First-principles data

When BiTiSiO5 (P4/nmm) is calculated with r²SCAN+U+rVV10, the ρ is 4.87 g/cc, the decomposition energy (negative if stable) is 335 meV/atom and the N(E$_{F}$) is 0.11 per eV per atom. We ran r2SCAN on MgNi3P2 (C2/m) and found that its bulk elastic modulus is 159 GPa. When manganese monoxide (MnO) (No. 136) is calculated with r²SCAN+U, the maximum local moment m$_{max}$ is 3.99 μB, the saturation magnetisation μ_0M_s is 0.00 T and the energy of the lowest non-ferromagnetic order relative to the ferromagnetic state is -126 meV per magnetic atom. In experiments on MnO (Fm-3m), the ordered moment is 5 μB (for Mn, neutron diffraction). When the (110) surface of Ti$_{8}$AlC$_{4}$ (No. 87) is calculated with r2SCAN, the WF is 3.39 eV. We ran r²SCAN+rVV10 on Hg$_{3}$(BH$_{4}$)$_{2}$Te$_{2}$ (No. 1) and found that its mean atomic volume is 15.7 Å³ per atom. We ran r²SCAN+U on M-type CaFe$_{12}$O$_{19}$ and found that its ρ is 4.88 g/cc and its decomposition energy (negative if stable) is 30 meV/atom. We ran r²SCAN+rVV10 on Ir$_{3}$BSb (No. 2) and found that its mean atomic volume is 15.5 Å³ per atom. When HgNiTi$_{2}$O$_{6}$ (No. 148) is calculated with r²SCAN+U, the bulk elastic modulus is 175 GPa. When AgGa$_{2}$As (No. 143) is calculated with r²SCAN+rVV10, the net spin moment is 0.00 μB per atom. When Cr2WN3 (P63/mmc) is calculated with r2SCAN, the elastic shear modulus is 167.4 GPa and the elastic modulus (E) is 416 GPa. When RaRhCuH6 (I4/mcm) is calculated with r2SCAN, the mean atomic volume is 14.4 Å³ per atom. When ReFeSi (No. 40) is calculated with r2SCAN, the mean atomic volume is 11.9 Å³ per atom. We ran r2SCAN on TiPd$_{3}$Si$_{3}$ (No. 62) and found that its calculated band gap E$_{g}$ is 0.00 eV. When MnFe$_{4}$N$_{5}$ (No. 87) is calculated with r2SCAN, the ρ is 6.35 g/cc, the decomposition energy (negative if stable) is 192 meV/atom, the cohesive energy of the solid is 4.63 eV/atom and the N(E$_{F}$) is 0.42 per eV per atom. When the (116) surface of Mn3Ir (I4/mmm) is calculated with r2SCAN, the WF is 4.43 eV. When Cs$_{2}$Se$_{2}$O$_{7}$ (No. 1) is calculated with HSE06, the calculated minimum direct energy gap is 5.44 eV and the calculated E$_{g}$ (with SOC) is 5.44 eV. When Mg$_{6}$CoFe$_{16}$CrO$_{31}$N (No. 1) is calculated with r2SCAN, the net spin moment is 0.89 μB per atom. We ran r²SCAN+U+rVV10 on TiO(SO$_{3}$) (No. 19) and found that its ρ is 3.22 g/cc and its decomposition energy (negative if stable) is 105 meV/atom. We ran r²SCAN+rVV10 on YCrNbO$_{7}$ (No. 14) and found that its ρ is 4.03 g/cc, its decomposition energy (negative if stable) is 43 meV/atom and its cohesive energy of the solid is 6.25 eV/atom. We ran PBEsol on Co$_{3}$Cu$_{5}$ (No. 123) and found that its bulk elastic modulus is 190 GPa. We ran r²SCAN+rVV10 on MnFeSe2I (C2/m) and found that its ρ is 5.06 g/cc, its decomposition energy (negative if stable) is 44 meV/atom and its cohesive energy of the solid is 3.63 eV/atom. We ran r2SCAN on Re4Os5B (P-6m2) and found that its mean linear thermal expansion coefficient at room temperature within the full quasi-harmonic approximation (r2SCAN) is 4.8 ppm/°C and its degree of cancellation of the positive thermal expansivity contribution by negative-γ phonon modes at room temperature (r2SCAN meta-GGA) is 0.00 %. When Au2RuMoO6 (Pc) is calculated with r2SCAN, the ρ is 8.86 g/cc, the decomposition energy (negative if stable) is 109 meV/atom and the cohesive energy of the solid is 4.68 eV/atom. When Co$_{6}$RhPt (No. 225) (double counting: fixed, bands: pbesol, kelvin: 600) is calculated with PBEsol+DMFT at 600 K with a fixed double counting, paramagnetic, the DMFT bandgap E$_{g}$ in the PM phase is 0.0 eV, the mass renormalisation factor within DMFT is 2.30, the DMFT electronic specific heat coefficient per formula unit is 124.7 mJ/(mol K²), the largest long-lived local moment along one axis in paramagnetic DMFT is 0.90 μB and the largest unscreened (instantaneous) local moment along one axis within DMFT is 1.69 μB.